Computed values

Crystal & Symmetry & System & Method & ΔE_f [eV/atom] \\
\hline
Rb2C14Te3 & P1 & - & r²SCAN+rVV10 & -0.16 \\
CsCdZn3Ga3Al2Te3Se9 & P1 & - & r²SCAN+rVV10 & -0.83 \\
HoNi4Zn & F-43m & - & r²SCAN & -0.38 \\
Ba2MgZnAs2F2 & P-4m2 & - & r²SCAN & -2.23 \\
Sc3Co3Al2Te & P4/nmm & - & GGA-PBEsol & -0.64 \\
Li8Ag32AuF39 & P1 & no spin & r²SCAN & -1.50 \\
CaLa8Pd6 & R-3 & - & r²SCAN & -0.67 \\
NaCu5S3 & P6322 & - & r²SCAN & -0.45 \\
Sc2Zr3N4 & R-3m & - & r²SCAN & -1.80 \\
In3AsTe3 & Cm & - & r²SCANh & -0.46 \\
Chevrel-phase MgMo3Se4 & P-1 & - & r²SCAN & -0.79 \\
Ta3Ir12Ge2 & C222 & - & r²SCAN & -0.55 \\